Simulation summary

ordered Sr₀.₅Ca₀.₅MnO₃ (space group I4̄2m, No. 121) by r2SCAN + SOC → magnetic anisotropy constant 0.0090 MJ/m³, magnetic anisotropy energy 0.0030 meV per magnetic atom
Tl₂Zn₃TcF₁₂ (space group R3̄m, No. 166) by r2SCAN + SOC → magnetic anisotropy constant 0.036 MJ/m³, magnetic anisotropy energy 0.064 meV per magnetic atom